Computed values

Crystal	Symmetry	System	Theory	Energy relative to the Pm$\bar{3}$m phase [meV/atom]
cubic perovskite PbSnO$_3$	Pm$\bar{3}$m, cubic	started as Pmmm	DFT (PBE)	0.00